First-principles data

methylated amorphous SiO2 with 2.8 × 10¹⁴ Si-CH3/cm² and 1.4 × 10¹⁴ OH/cm² (SiOCH model), reaction C4H12NSi* + H2O → C4H13NOSi + H* at a full inhibitor layer of bis(dimethylamino)dimethylsilane (bound by SiMe2(NMe2)2 + H* → SiC4H12N* + C2H7N; 0.7 per nm²), 1.45 nm² cell; r2SCAN+rVV10 (remark: one patch of a glass that a learned potential made; the slab may have a lower form); length of the new H-O bond in the product 0.96 Å